{"compound": "ordered NbMoSe3.5Te0.5", "space_group": "P3m1", "method": "PBE+D3(BJ)", "formation energy [eV/atom]": -0.70}
{"compound": "TlInBi2", "space_group": "P4/mmm", "method": "DFT-PBEsol", "formation energy [eV/atom]": 0.01}
{"compound": "RbTlTe", "space_group": "Pnma", "method": "DFT-PBEsol", "formation energy [eV/atom]": -0.61}
{"compound": "Pr5V2As6", "space_group": "Pbam", "method": "DFT-PBE", "formation energy [eV/atom]": -0.99}
{"compound": "ordered Cd0.5Zn0.5SnO2", "space_group": "Imm2", "method": "MACE-MPA-0+D3(BJ) (machine-learned potential)", "formation energy [eV/atom]": -1.25}
{"compound": "HfNbCN", "space_group": "P4/mmm", "method": "MS2", "formation energy [eV/atom]": -1.07}
{"compound": "PbHfSb2S2", "space_group": "P4mm", "method": "DFT-PBE", "formation energy [eV/atom]": -0.49}
{"compound": "spinel CuCo2Se4", "space_group": "Fd-3m", "method": "DFT-PBEsol", "remark": "doubtful: it includes the strain energy of another functional's geometry", "formation energy [eV/atom]": -0.35}
{"compound": "ScAlSi", "space_group": "P-6m2", "method": "DFT-PBE", "formation energy [eV/atom]": -0.46}
{"compound": "ordered AlP0.5As0.5", "space_group": "R3m", "method": "r²SCAN+D4", "formation energy [eV/atom]": -0.67}
{"compound": "TiPtPd2Si4", "space_group": "Pm", "method": "DFT-PBE", "remark": "doubtful: it includes the strain energy of another functional's geometry", "formation energy [eV/atom]": -0.49}
{"compound": "Cs2HfCdBr6", "space_group": "P-3m1", "method": "DFT (r2SCAN)", "remark": "doubtful: it includes the strain energy of another functional's geometry", "formation energy [eV/atom]": -1.60}
{"compound": "Sn2PtS6", "space_group": "P-3m1", "method": "PET-OMat-S+D3(BJ) (machine-learned potential)", "formation energy [eV/atom]": -0.52}
{"compound": "In2GaAs3", "space_group": "Cc", "method": "rSCAN", "remark": "doubtful: it includes the strain energy of another functional's geometry", "formation energy [eV/atom]": -0.40}
{"compound": "Ta4GaTe4Se4", "space_group": "F-43m", "method": "PET-MAD-S 1.6 (machine-learned potential)", "formation energy [eV/atom]": -0.70}
{"compound": "Sr2GaNbO6", "space_group": "Fm-3m", "method": "DFT-PBEsol", "formation energy [eV/atom]": -2.83}
{"compound": "SnSi2", "space_group": "Fm-3m", "method": "DFT-PBEsol", "remark": "doubtful: it includes the strain energy of another functional's geometry", "formation energy [eV/atom]": 0.70}
{"compound": "Pd3PtGe2Si2", "space_group": "Pm", "method": "DFT-PBE", "formation energy [eV/atom]": -0.51}
{"compound": "SrCuMnAs2", "space_group": "I-4m2", "method": "LAK", "remark": "doubtful: it includes the strain energy of another functional's geometry", "formation energy [eV/atom]": -0.67}
{"compound": "ScInGa2O6", "space_group": "R3", "method": "SevenNet-0 (machine-learned potential)", "formation energy [eV/atom]": -2.19}
{"compound": "Pb2SnTiO6", "space_group": "P4/mmm", "method": "DFT (r2SCAN)", "formation energy [eV/atom]": -2.03}
{"compound": "Pb2SeTe", "space_group": "R-3m", "method": "revPBE", "formation energy [eV/atom]": -0.47}
{"compound": "CuAlTi2O6", "space_group": "R3", "method": "DFT-PBEsol", "formation energy [eV/atom]": -2.63}
{"compound": "cubic perovskite AlBiO3", "space_group": "Pm-3m", "method": "LAK", "remark": "doubtful: it includes the strain energy of another functional's geometry", "formation energy [eV/atom]": -2.21}